Calculated properties

## monoclinic zirconia (P2$_{1}$/c, monoclinic), point defect $\mathrm{As_{Zr}}$, spin state with total moment 1 μB for defect charge -2 and 0 μB for defect charge -3
HISS results
remark: one charge is never the lowest (negative U); the same atoms are lower as another defect
mass-weighted displacement ΔQ between the charge states (-2/-3): 3.26 amu^½ Å
largest displacement of an atom between the charge states (-2/-3): 0.24 Å

## amorphous oxide with a metal composition of In:Ga:Zn = 1:4:1, Ga atom (bonded to 4 O; 3.98 Å from the defect) at an O vacancy (charge 0; the missing O was bonded to 2 Ga and 1 Zn; nearest metals Ga at 1.5 Å, Ga at 1.6 Å, Zn at 2.2 Å, Zn at 3.6 Å and Zn at 3.6 Å)
LAK on r2SCAN geometries results
remark: such values missed their lab check; a learned potential made the glass
quadrupole coupling C_Q of ⁷¹Ga: -26.2 MHz